DFT results

Compound, Symmetry, Case, Method, Remark, Result
hexagonal ordered AlP0.5As0.5(11-20) surface, "P-6m2, hexagonal", 5.5 Å thick film, PBEsol+D3(BJ), -, computed band gap 0.00 eV
monoclinic Ge1 O8 Sr1 V2(100) surface, "C2/m, monoclinic", 4.2 Å thick film, DFT-PBEsol, -, surface energy 1.64 J/m2
monoclinic Ge1 I4 Pb1, "C2/m, monoclinic", "freestanding sheet, 2L", DFT (LDA), -, mean electron mass 0.23 m_e
tetragonal C4 Hf4 Nb1, "I4/m, tetragonal", "Mo-on-Nb substitution (Mo(Nb)), sublattice concentration 1/4", r2SCAN+rVV10, -, substitution energy 0.88 eV
FeCo4Al3, P4/mmm, -, DFT-HSE06, -, net moment 0.70 μB/atom
F1 In1 S4 Sb2, -, "Ge-on-Sb substitution (Ge(Sb)) (5-fold site) in a sheet, sublattice concentration 1/8", HISS, -, computed widest gap near the Fermi level 1.607 eV; computed gap between filled and empty levels 1.607 eV; net spin moment of the cell 1 μB; largest spin moment on one atom 0.252 μB
Cd2Zn3S2Te3, Cm, "Ga substituting for Cd (next to 4 Te), 1 in 6", DFT-HSE06, -, computed widest gap near the Fermi level 0.867 eV; computed gap between filled and empty levels 0.000 eV
trigonal Ag3 Au2 Mg4, "P-3m1, trigonal", "neutral vacant Ag site (Va(Ag)) (14-fold site), 36-site supercell, all Δμ = 0 relative to the elemental phases", r2SCAN+D3(BJ)-ATM+SOC, doubtful: it includes the strain energy of another functional's geometry, defect formation energy 0.64 eV
triclinic Sb1 Sc1 Se2 Te1, "P1, triclinic", "Pb-on-Sb substitution (Pb(Sb)) (next to 6 Se), sublattice concentration 1/6", PET-OMat-S+D3(BJ) (machine-learned potential), -, substitution energy -0.34 eV
BaNiO3, P63mc, -, DFT-HSE06, -, computed widest gap near the Fermi level 3.221 eV; computed gap between filled and empty levels 3.221 eV
half-Heusler NaCdAs, -, -, DFT-PBEsol, -, longitudinal speed of sound in a polycrystal 3.938 km/s; transverse speed of sound in a polycrystal 2.248 km/s; elastic Debye temperature 261.5 K
HfZr4Zn5, P4/mmm, -, SOGGA, -, computed band gap 0.00 eV